Computed values

| formula | symmetry | case | functional | surface energy per unit area [J m-2] |
|---|---|---|---|---|
| Ag1 Mg6 Pt5(001) | P2/m | 20.5-Å-thick slab | r2SCAN+D3(BJ) | 1.67 |